ωB97X-D3(BJ) run on gaseous MoMe3⁻, quintet, anion of: trimethylmolybdenum (remark: a ground state's spin is unsure) finished: shortest centre–ligand Mo–C bond distance = 2.199 angstrom, longest Mo–C distance from the central atom to a ligand = 2.283 angstrom, smallest ∠(C–Mo–C) = 87 degrees, widest angle at molybdenum between two Mo–C bonds = 140 degrees
ωB97X-D3(BJ) run on gaseous Mo(iPrCp)H2⁻, quintet, anion of: dihydrido(isopropylcyclopentadienyl)molybdenum (remark: a ground state's spin is unsure) finished: shortest centre–ligand Mo–C bond distance = 2.476 angstrom, longest Mo–C distance from the central atom to a ligand = 2.499 angstrom, center-to-ligand Mo-H separation = 1.796 angstrom, H-Mo-H bond angle = 100 degrees, smallest H-Mo-iPrCp angle = 129 degrees, largest H-Mo-iPrCp angle = 131 degrees
ωB97X-D3(BJ) run on gaseous MoCpMe2⁻, triplet, anion of: (cyclopentadienyl)dimethylmolybdenum (remark: a ground state's spin is unsure) finished: shortest centre–ligand Mo–C bond distance = 2.201 angstrom, longest Mo–C distance from the central atom to a ligand = 2.402 angstrom, C-Mo-C bond angle = 90 degrees, smallest angle between the Mo–C and Mo–Cp vectors = 134 degrees, largest C–Mo–Cp(centroid) angle = 136 degrees
ωB97X-D3(BJ) run on gaseous MoCpMe⁻, doublet, anion of: (cyclopentadienyl)(methyl)molybdenum finished: shortest centre–ligand Mo–C bond distance = 2.018 angstrom, longest Mo–C distance from the central atom to a ligand = 2.386 angstrom, C–Mo–Cp(centroid) angle = 170 degrees